r2SCAN run on amorphous InGaZnO4 (cooled at 3 K/ps), O atom (of a hydroxyl; neighbours Zn at 1.88 Å (which has 4 O), In at 2.20 Å (6 O); H at 0.997 Å; 1.0 Å from the defect) at an O vacancy holding two H (charge +2; as one H on metal and a hydroxyl; the missing O was bonded to 1 In, 1 Ga and 2 Zn; nearest metals Ga at 1.9 Å, Zn at 2.1 Å, Zn at 2.5 Å, In at 2.6 Å and Ga at 3.5 Å) (remark: not checked against measurements; a learned potential made the glass; includes a lasting rearrangement of the glass; without the cell's charged background, about 0.2 eV higher per unit of positive charge; with the core hole its sign may differ) finished: O 1s binding energy shift in the initial-state approximation, relative to the O mean in the pristine film = 0.25 eV, initial-state O 1s core-level binding energy shift relative to the same atom in the defect-free structure = 1.16 eV